DFT results

Crystal	Space group	Method	Computed electronic band gap [eV]	experimental value
AlCrO3	R32	HSE06	5.07	-
niobium pentoxide	C2/c, #15	HSE06	3.76	Nb2O5 (U3O8 type): band gap 3.3 eV